{"formula": "low-density amorphous InGaZnO4 (5.24 g/cm³)", "case": "O atom (bonded to 1 In, 1 Ga and 1 Zn; 3.94 Å from the defect) at interstitial H (charge +1; as a hydroxyl; nearest metals Zn at 2.5 Å, Zn at 2.6 Å, Ga at 3.3 Å, Zn at 3.4 Å and In at 3.4 Å)", "xc": "HSE06 on r2SCAN geometries", "remark": "such values missed their lab check; a learned potential made the glass; includes a lasting rearrangement of the glass", "¹⁷O NMR quadrupolar coupling parameter C_Q [MHz]": 4.95}
{"formula": "amorphous multicomponent oxide with In, Ga and Zn cations in a mole ratio of 10:1:1", "case": "O atom (bonded to 4 In at 2.10 to 2.26 Å), sample 7, generated by quenching, no defect introduced", "xc": "r2SCAN with semicore states", "remark": "such values missed their lab check; a learned potential made the glass", "¹⁷O NMR quadrupolar coupling parameter C_Q [MHz]": -2.91}
{"formula": "a-In-Zn-O (cation ratio In:Zn = 1:5)", "case": "O atom (bonded to 2 In and 2 Zn; 3.10 Å from the defect) at an O vacancy (charge +2; the missing O was bonded to 2 In and 2 Zn; nearest metals In at 2.4 Å, In at 2.5 Å, Zn at 2.6 Å, Zn at 2.6 Å and Zn at 3.4 Å)", "xc": "LAK on r2SCAN geometries", "remark": "such values missed their lab check; a learned potential made the glass", "¹⁷O NMR quadrupolar coupling parameter C_Q [MHz]": 2.49}
{"formula": "amorphous multicomponent oxide with In, Ga and Zn cations in a mole ratio of 2:3:1", "case": "O atom (neighbours Ga at 1.93 Å (which has 4 O), In at 2.22 Å (6 O), Zn at 2.22 Å (4 O), In at 2.34 Å (6 O); 3.91 Å from the defect) at an O vacancy (charge +2; the missing O was bonded to 1 In and 2 Ga; nearest metals In at 1.9 Å, Ga at 2.5 Å, Ga at 2.6 Å, Ga at 3.0 Å and Ga at 3.3 Å)", "xc": "LAK on r2SCAN geometries", "remark": "such values missed their lab check; a learned potential made the glass", "¹⁷O NMR quadrupolar coupling parameter C_Q [MHz]": 2.80, "EFG asymmetry parameter η": 0.68}